DFT results

* intermetallic AuHg [No. 164]: r2SCAN+rVV10 volume 19.6 Å³/atom
* protactinium monocarbide [No. 47], (001) slab: r2SCAN+rVV10 surface energy 1.17 J/m2